Simulation summary

When Ti5Cu in Cmmm is calculated with PET-OMat-S (machine-learned potential) (remark: without LO-TO splitting), the highest-frequency Γ mode without LO–TO splitting is 260 cm^-1. We ran HSE on LaMo2Ga2C in P4/mmm (on the lattice of LaMo2Si2C) (remark: without LO-TO splitting) and found that its highest-frequency Γ mode without LO–TO splitting is 589 cm^-1.